First-principles data

When TmPtGe (Pnma) is calculated with r²SCAN, the C11 is 204 GPa, the C12 is 71.2 GPa, the C13 is 82.3 GPa, the C22 is 243 GPa, the C23 is 146 GPa and the C33 is 233 GPa.
When KNaCdO2 (C2/m) is calculated with r2SCAN+SOC, the VB spin splitting is 0.00 meV, the valence-band linear Rashba/Dresselhaus spin-splitting coefficient is 0.00 eV Å, the spin-orbit-induced spin splitting in the conduction band is 0.00 meV and the coefficient α of the linear-in-k spin splitting in the conduction band is 0.00 eV Å.
When CsAlAs2O7 (P-1) is calculated with HSE, the calculated E_g^dir is 5.51 eV and the calculated E_gap with SO coupling is 5.43 eV.
We ran r²SCAN on Ti2Ge (I4/mmm) and found that its partial DOS of Ti 3d states at E_F per eV and Ti atom is 0.89, its partial DOS of Ge 4s states at E_F per eV and Ge atom is 0.006 and its partial DOS of Ge 4p states at E_F per eV and Ge atom is 0.12.
When CaAlOsO6 (P-31c) is calculated with r²SCAN, the magnitude of m_s(Os) with SOC is 0.42 μ_B and the net spin moment with SOC is 0.91 μB per formula unit.
We ran r²SCAN on NaBiPd2F8 (I422) and found that its magnetic moment is 0.00 μB/atom.
When CsCo2Cl7 (P21/m) is calculated with r2SCAN+U+rVV10, the largest on-site spin moment (sphere-integrated) is 2.92 μ_B and the energy of the lowest competing magnetic order relative to the lowest altermagnetic order is -16 meV per magnetic atom.
When C9H14Br2N4 (P21/m) is calculated with HSE, the calculated E_g^dir is 4.32 eV and the calculated E_gap with SO coupling is 4.24 eV.